Compound, Symmetry, Theory, Result
Cs3PmHo2S6, C2/m, r2SCAN+rVV10, mean Bader atomic volume of cesium 35.1 Å³; mean Bader atomic volume of promethium 18.5 Å³; mean Bader atomic volume of holmium 15.5 Å³; mean Bader atomic volume of sulfur 32.1 Å³
LiYbNb2O6F, I-4m2, r²SCAN, mean Bader atomic volume of lithium 3.7 Å³; mean Bader atomic volume of ytterbium 13.4 Å³; mean Bader atomic volume of niobium 9.8 Å³; mean Bader atomic volume of oxygen 16.2 Å³; mean Bader atomic volume of fluorine 10.2 Å³
ErCo4B4, P42/nmc, r²SCAN, mean Bader atomic volume of erbium 12.7 Å³; mean Bader atomic volume of cobalt 10.1 Å³; mean Bader atomic volume of boron 8.1 Å³
CdGaBO4, I-4, r²SCAN, mean Bader atomic volume of cadmium 15.7 Å³; mean Bader atomic volume of gallium 8.7 Å³; mean Bader atomic volume of boron 1.2 Å³; mean Bader atomic volume of oxygen 14.1 Å³